Computed values

crystal & space group & system & theory & result \\
\hline
MgCuO2 & I4mm & on the lattice of MgSnO2 & r²SCAN+D3(BJ) & elastic constant C44 -5.55 GPa \\
rhombohedral Li$_2$HCl & R-3m & +2% biaxial strain in the (0001) plane & PET-OMat-S (machine-learned potential) & energy relative to the unstrained cell 2.526 meV/atom; mean in-plane stress, positive in tension 1.528 GPa \\